SrPdPb3 (Fmm2) by DFT (r2SCAN) → density 9.256 g/cm³, mean distance to the nearest neighbour 2.907 Å, mean distance from Sr to its 17 nearest neighbours 3.838 Å
Pt4MgGa5 (Cm, no. 8) by DFT (r2SCAN) → density 11.58 g/cm³, mean distance to the nearest neighbour 2.554 Å, lattice constant a 12.95 Å, lattice constant b 4.229 Å, lattice constant c 7.316 Å, β of the conventional cell 124.4 °
V2GaSi3 (Fdd2) by DFT (r2SCAN) → density 4.702 g/cm³, mean distance to the nearest neighbour 2.501 Å, lattice constant a 4.981 Å, lattice constant b 8.753 Å, lattice constant c 16.58 Å, mean distance from Ga to its 8 nearest neighbours 2.657 Å
Si5Ge3C2 (Cm) by DFT (r2SCAN) → density 3.853 g/cm³, mean distance to the nearest neighbour 2.039 Å, lattice constant a 12.01 Å, lattice constant b 3.571 Å, lattice constant c 8.854 Å, β of the conventional cell 119.8 °